Task: estimate the r2SCAN result for a neutral Cu-on-Au antisite in LaAuCu4 (space group F-43m) (24-atom cell, from the pure elements).
Answer: defect formation enthalpy ΔHf 1.08 eV

Q: What does PET-OMat-S (machine-learned potential) give for monoclinic NiCoIr10 (space group Cm)?
A: The volume is 14.1 Å^3/atom.

Q: What does r2SCAN give for monoclinic Ir2Ca3Ge4 (space group C2/m)?
A: The volume is 20.7 Å^3/atom.

Q: What does HSE06 give for tetragonal NiCoCaGe2 (space group I-4m2)?
A: The average DOS within approximately ±0.4 eV of the Fermi level is 0.376 states/eV per atom, the spin polarization near the Fermi level is -0.53 % and the maximum spin magnetic moment on a single atom is 1.722 μ_B.

Q: What does SevenNet-l3i5 (machine-learned potential) give for the tetragonal Pd2Nb(110) surface (space group I4/mmm) (9.4 Å slab)?
A: The surface formation energy is 1.26 J m⁻².

Q: What does rVV10 give for a neutral Ge vacancy defect (8-fold site) in tetragonal Mg4SrGe3 (space group P4/mmm) (32-atom simulation cell)?
A: The average DOS within approximately ±0.4 eV of the Fermi level is 0.276 states/eV per atom.

Task: estimate the AM05 result for a neutral Ta vacancy in TaV2Fe3 (space group P4/mmm) (24-atom cell, from the pure elements) (remark: doubtful: it includes the strain energy of another functional's geometry).
Answer: defect formation enthalpy ΔHf 3.96 eV

Task: estimate the rVV10 result for triclinic PdSe6I2 (space group P-1).
Answer: calculated direct gap Eg,dir 0.403 eV